Simulation summary

We ran r²SCAN, with independent particles on BaReOs3Si4 (Cm) (gap: HSE06) and found that its thickness giving an optical density (OD) of 3 at a wavelength of 193 nm is 56 nm, its n (film, λ = 193 nm) is 1.94 and its thin-film extinction coefficient (k) at λ = 193 nm is 1.90. We ran r²SCAN, with independent particles on the zirconium aluminum carbide Zr10Al9C16 (P63/mmc) (gap: HSE06) and found that its thickness giving an optical density (OD) of 3 at a wavelength of 193 nm is 51 nm, its n (film, λ = 193 nm) is 2.54 and its thin-film extinction coefficient (k) at λ = 193 nm is 2.02. When the mercury tantalum niobium sulfide Hg2TaNbS4 (Pm) (gap: HSE06) is calculated with r²SCAN+rVV10, with independent particles, the thickness giving an optical density (OD) of 3 at a wavelength of 193 nm is 52 nm, the n (film, λ = 193 nm) is 2.02 and the thin-film extinction coefficient (k) at λ = 193 nm is 2.04. We ran PBEsol, with independent particles on the yttrium osmium germanide YOs2Ge2 (I4/mmm) (gap: HSE06) and found that its thickness giving an optical density (OD) of 3 at a wavelength of 193 nm is 48 nm, its n (film, λ = 193 nm) is 2.34 and its thin-film extinction coefficient (k) at λ = 193 nm is 2.15. We ran r²SCAN, with independent particles on intermetallic Hf3Bi (I-4) (gap: HSE06) and found that its thickness giving an optical density (OD) of 3 at a wavelength of 193 nm is 45 nm, its n (film, λ = 193 nm) is 1.84 and its thin-film extinction coefficient (k) at λ = 193 nm is 2.35. We ran r²SCAN with the gap of HSE06, with independent particles on Pt4SeS3 (P-42m) (gap: HSE06) and found that its thickness giving an optical density (OD) of 3 at a wavelength of 193 nm is 75 nm, its n (film, λ = 193 nm) is 2.24 and its thin-film extinction coefficient (k) at λ = 193 nm is 1.38. We ran r²SCAN, with independent particles on Mo3O3N (P63/m) (gap: HSE06) and found that its thickness giving an optical density (OD) of 3 at a wavelength of 193 nm is 79 nm, its n (film, λ = 193 nm) is 2.33 and its thin-film extinction coefficient (k) at λ = 193 nm is 1.31. When intermetallic YIrCu (Imma) (gap: HSE06) is calculated with r²SCAN, with independent particles, the thickness giving an optical density (OD) of 3 at a wavelength of 193 nm is 57 nm, the n (film, λ = 193 nm) is 1.38 and the thin-film extinction coefficient (k) at λ = 193 nm is 1.92.